{"compound": "jeppeite (K2Ti6O13)", "method": "r2SCAN+rVV10", "K_0 [GPa]": 131}